amorphous In-Ga oxide (In:Ga = 2:1), In atom (bonded to 5 O; 2.77 Å from the defect) at interstitial H (charge +1; as a hydroxyl; nearest metals Ga at 2.2 Å, Ga at 2.5 Å, In at 2.7 Å, In at 2.8 Å and Ga at 2.8 Å) by r2SCAN meta-GGA (remark: such values missed their lab check, which had only other elements; a learned potential made the glass; the sign means little, as η is near 1) → C_Q (e²qQ/h) of ¹¹⁵In -199 MHz, asymmetry parameter η of the electric field gradient tensor 0.98
amorphous InZnO_x (In/Zn = 2/1), In atom (bonded to 5 O; 2.97 Å from the defect) at an O vacancy holding one H (charge +1; as H on metal; the missing O was bonded to 2 In and 2 Zn; nearest metals Zn at 1.8 Å, Zn at 2.0 Å, In at 2.1 Å, In at 3.0 Å and In at 3.7 Å) by r2SCAN meta-GGA (remark: such values missed their lab check, which had only other elements; a learned potential made the glass; includes a lasting rearrangement of the glass) → C_Q (e²qQ/h) of ¹¹⁵In 191 MHz, asymmetry parameter η of the electric field gradient tensor 0.43